monoclinic zirconia, La_Zr-N_O complex, charge -1, spin 1/2, on the O site with 4 Zr at a mean 2.21 Å, about C1 symmetry, nucleus: La with 6 O at 2.24 to 2.46 Å and 1 N at 2.44 Å, part of the defect, 2.44 Å from the atom with the most spin
functional: HSE06
remark: this charge is never the stable one; the isotropic part lacks core polarization
isotropic HFCC for lanthanum-139: 163 MHz
anisotropic ¹³⁹La hyperfine coupling constant b (A∥ = a + 2b): 69.0 MHz

the aqueous cleavage of the Nb-N bond of NbO(OH)2-NHNbO(OH)2 (a cluster model of the oxidised surface of a nitride of Nb) by HF, 3 further explicit waters, etchant at 1 mol/L, a path on which the metal first binds the new group
functional: ωB97M-V/SMD//B3LYP-D4
remark: this method missed its lab check; the metal has fewer neighbors than in many solids, so may react far more easily than its film; the metal may hold too few waters; ωB97M-V's barriers on metals are below measured ones; forms with a further bridge, which can be much lower, were left out
Gibbs energy of activation at 25 °C taken as the largest increase from the reactants or any preceding minimum: 29.4 kJ mol⁻¹
decadic logarithm of the Eyring–Polanyi rate per bond in s⁻¹ at 25 °C with etchant at 1 mol dm⁻³: 7.6

Hf(NMe2)4 adsorbed on bare β-Si3N4(10-10), molecular adsorption, coverage 0.76 nm⁻²
functional: r2SCAN+rVV10
remark: at best metastable, as a reacted form is lower in r2SCAN+rVV10; a bond of the surface opens
shortest Hf(adsorbate)-N(surface) bond length: 2.57 Å
shortest N(adsorbate)-Si(surface) bond length: 1.84 Å
largest Δr(Hf–N) upon adsorption: 0.212 Å
largest Δr(C–N) upon adsorption: 0.051 Å
largest Δr(C–H) upon adsorption: 0.016 Å

amorphous multicomponent oxide with In, Ga and Zn cations in a mole ratio of 1:3:2, O atom (bonded to 2 Ga and 1 Zn at 1.81 to 1.97 Å), undefected host, quenched structure no. 6
functional: r2SCAN with semicore states
remark: such values missed their lab check; a learned potential made the glass
C_Q (e²qQ/h) of ¹⁷O: 6.05 MHz

Si3H8* splitting into SiH3SiH2* and SiH3* on the (112) facet of tetragonal MoSi2, Si-terminated, with 6.5 Br per nm² preadsorbed, 1.24 nm² surface supercell
functional: rev-vdW-DF2
remark: not checked against measurements; the surface itself rearranges; the layer rearranges into a higher form than its reference, and a lower one may exist; the layer has a lower arrangement that the search missed
ΔE_rxn (species adsorbed separately): 0.11 eV

Si-rich hydrogenated amorphous silicon nitride (a-SiN:H, 13 at.% H, Si52N56H16 supercell), reaction Si-H + NH3 → Si-NH2 + H2 of one molecule with one Si-H bond, typical bond, 1.49 Å, Si bonded to 1 H, 2 N, 1 Si, leaving H bonded to 1 Si
functional: rev-vdW-DF2 on r2SCAN+rVV10 geometries
remark: the same calculation in r2SCAN+rVV10 missed its lab check on reaction energies; the glass is a bond-switching model
energy change on reaction (starting from the free gas and the empty glass, by-product lost to the gas phase, negative if energetically favoured): -0.49 eV

amorphous In-Ga-Zn oxide (In:Ga:Zn = 2:3:1), O atom (bonded to 2 In and 1 Ga; 3.43 Å from the defect) at interstitial H (charge -1; as a hydroxyl; nearest metals Ga at 2.3 Å, Ga at 2.3 Å, Ga at 2.7 Å, In at 2.8 Å and In at 2.9 Å)
functional: LAK on r2SCAN geometries
remark: such values missed their lab check; a learned potential made the glass; metals trap two of the electrons, and in HSE06 such forms are almost never as stable as charge +1
C_Q (e²qQ/h) of ¹⁷O: 4.96 MHz

amorphous SiBCN with 8% H (modelled as Si28B24N54C8H10), reaction Si-N + HBr → Si-Br + H-N of one molecule with one Si-N bond, lowest found in a search over such bonds
functional: PBE0-D3(BJ) on r2SCAN+rVV10 geometries
remark: barely checked against measurements; the glass is a bond-switching model; this glass's gap and easiest reactions may be those of defects; probably about 0.2 eV too low, to judge by coupled cluster on molecules; the molecule may have easier ways to react; may be too high, as the bonds picked for it gave no value; the attacked bond doesn't fully break
TS energy (relative to the isolated molecule and bare glass): 6.27 eV

hydroxylated monoclinic HfO2(-111), with 2.3 terminal OH and 2.3 bridging OH per nm², band of the bend of OH bonded to two Hf (the 3rd highest in wavenumber of 7 such; 2 modes per cell) at the reacting site before the step O-H* + O-Hf(OH)3* → (O)2Hf(OH)2* + H2O (earlier: HfCl4 binds at O-H and loses Cl as HCl, then H2O replaces the grafted group's Cl with OH, releasing HCl (three times)), 1.3 nm² cell
functional: r2SCAN+rVV10
remark: such values missed their lab check in r2SCAN+rVV10
harmonic vibrational frequency (intensity-weighted average): 834 cm-1
harmonic wavenumber after deuteration (H → D): 613 cm-1

the transition state of the gas-phase protolysis SnCl2 + HBr → SnBrCl + HCl, singlet path
functional: ωB97X-D3(BJ)
imaginary-mode wavenumber (magnitude): 418 cm-1
overall charge on the first reactant's atoms by Hirshfeld (stockholder) partitioning: -0.01 e

indium gallium oxide (amorphous, 1 In per 2 Ga), O atom (bonded to 2 In and 1 Ga at 1.79 to 2.17 Å) (the higher in coupling of 2 such), undefected host, quenched structure no. 3
functional: LAK on r2SCAN geometries
remark: such values missed their lab check; a learned potential made the glass
C_Q (e²qQ/h) of ¹⁷O: 5.24 MHz

the reaction Rh(EtCp)(chd)* → Rh(EtCp)* + chd* on Rh(111) precovered with 5.7 NH per nm², 1.57 nm² cell, chd: 1,3-cyclohexadiene
functional: harmonic transition-state theory on RPBE//rev-vdW-DF2
remark: the path may rise further; a lower path may have been missed; only an estimate, as no saddle converged; may be too fast, as any rise to the separated fragments isn't counted; the reactant is unbound in this method, so this means little
log10 k_f(200 °C) in s⁻¹: -6.1
log10 k_f(300 °C) in s⁻¹: -2.8
log10 k_f(400 °C) in s⁻¹: -0.4